compound  symmetry  functional  remark  result  measured
β-cobalt  -  PBE  -  bulk modulus 211 GPa  bulk modulus = 187 GPa (fcc)
Ag9InGeBi  P3m1  PET-OMAD-S (machine-learned potential)  without LO-TO splitting  top optical phonon 148 cm-1  -